DFT results

methylated amorphous SiO2 (a model of SiOCH), with 2.8 Si-CH3 and 1.4 OH per nm², reaction O-H* + RuCp2 → O-Ru(C5H5)* + CpH (RuCp2 = bis(cyclopentadienyl)ruthenium), 1.45 nm² cell, gas at 10 Pa
functional: transition-state theory on optB88-vdW//r2SCAN+rVV10
remark: r2SCAN+rVV10 missed its lab check on sticking probabilities; a lower path may exist; one patch of a glass that a learned potential made; the slab may have a lower form
log10 of the net rate per site in s⁻¹, ignoring competing reactions (150 °C): -14.8
log10 of the net rate per site in s⁻¹, ignoring competing reactions (250 °C): -11.1
log10 of the net rate per site in s⁻¹, ignoring competing reactions (350 °C): -8.8
log10 of the net rate per site in s⁻¹, ignoring competing reactions (450 °C): -7.4